First-principles data

PET-OMat-S (machine-learned potential) gives AlTiC2 in R-3m an elastic stiffness c44 of 78.11 GPa, a ν_VRH of 0.311, a longitudinal wave velocity of the polycrystalline aggregate of 8.969 km/s, a transverse elastic wave velocity in the polycrystal of 4.696 km/s and an elastic-constant Debye temperature T_D of 725.5 K.

r2SCAN meta-GGA predicts that YTiGa in P4/nmm has an elastic stiffness c44 of 48.49 GPa, an orientationally averaged unscreened plasma frequency of 2.645 eV, an intraband plasma energy for polarisation parallel to the basal plane of 2.881 eV, a c-axis unscreened plasma energy of 2.093 eV, an orientationally averaged ρλ figure of merit of 18.79 10⁻¹⁶ Ω m² and an in-plane ρ_0 × λ (⊥ c) of 17.07 10⁻¹⁶ Ω m².

PET-OMAD-S (machine-learned potential) predicts that MgPb2S3 in P-3m1 has an elastic stiffness c44 of 50.98 GPa, a ν_VRH of 0.238, a longitudinal wave velocity of the polycrystalline aggregate of 4.136 km/s, a transverse elastic wave velocity in the polycrystal of 2.425 km/s and an elastic-constant Debye temperature T_D of 282.1 K.

PET-OMAD-S (machine-learned potential) predicts that B2AlN3 in P3m1 has an elastic stiffness c44 of 156.8 GPa, a ν_VRH of 0.220, an empirical-model Hv of 29.37 GPa, a longitudinal wave velocity of the polycrystalline aggregate of 12.63 km/s, a transverse elastic wave velocity in the polycrystal of 7.566 km/s and an elastic-constant Debye temperature T_D of 1280 K.

DFT (PBEsol) predicts that AlSc2N3 in I4/mmm has an elastic stiffness c44 of 182.9 GPa, a ν_VRH of 0.195, a longitudinal wave velocity of the polycrystalline aggregate of 10.18 km/s, a transverse elastic wave velocity in the polycrystal of 6.265 km/s and an elastic-constant Debye temperature T_D of 943.5 K.

PET-OMAD-S (machine-learned potential) predicts that AlB2-type VB2 in P6/mmm has an elastic stiffness c44 of 234.8 GPa, a max. Γ phonon freq. (computed cell) of 948.3 1/cm, a ν_VRH of 0.176, a longitudinal wave velocity of the polycrystalline aggregate of 10.65 km/s, a transverse elastic wave velocity in the polycrystal of 6.683 km/s and an elastic-constant Debye temperature T_D of 1111 K. Experiment gives it a Debye temperature of 693 K (calorimetric, low-temperature heat capacity).

r2SCAN meta-GGA gives MgSc in Pm-3m (on the lattice of ScAg) an elastic stiffness c44 of 78.63 GPa, an orientationally averaged unscreened plasma frequency of 4.701 eV, an orientationally averaged ρλ figure of merit of 9.425 10⁻¹⁶ Ω m² and a ν_VRH of 0.283.

PET-OMAD-S (machine-learned potential) gives AgSrTeF in P4/nmm an elastic stiffness c44 of 23.37 GPa, a ν_VRH of 0.320, a longitudinal wave velocity of the polycrystalline aggregate of 3.499 km/s, a transverse elastic wave velocity in the polycrystal of 1.801 km/s and an elastic-constant Debye temperature T_D of 214.7 K.